Simulation summary

TASK gives interstitial Zn near the interface of amorphous SiO2 on amorphous InGaZnO4 (model 2) (0.7 Å into the amorphous SiO2 from interface 1, bonded to 4 O at charge +2, bonded to 4 O at charge 0) (remark: one site in one model; one charge is only metastable; includes a wider rearrangement of the stack; the same calculation in HSE06 missed its lab check) a Fermi level above the amorphous InGaZnO4 VBM at which charge states +2 and +1 have equal formation energy of 2.53 eV.

TASK gives Ti on Al's site with added H near the interface of amorphous Al2O3 on amorphous InGaZnO4 (1.3 Å into the amorphous Al2O3 from interface 1) (remark: one site in one model; one charge is only metastable; the passivant doesn't stay bonded at the defect; its depth differs with its charge; the same calculation in HSE06 missed its lab check) a Fermi level above the amorphous InGaZnO4 VBM at which charge states +1 and 0 have equal formation energy of 2.94 eV.

TASK gives defect complex of an oxygen vacancy and an added chlorine atom near the a-HfO2/a-InGaZnO4 heterointerface (5.7 Å into the amorphous HfO2 from interface 1) (remark: one site in one model; a metastable level in HSE06; the passivant doesn't stay bonded at the defect; the defect moves or rebonds away from this site; includes a wider rearrangement of the stack; its depth differs with its charge; the same calculation in HSE06 missed its lab check) a Fermi level above the amorphous InGaZnO4 VBM at which charge states +3 and +2 have equal formation energy of 0.86 eV.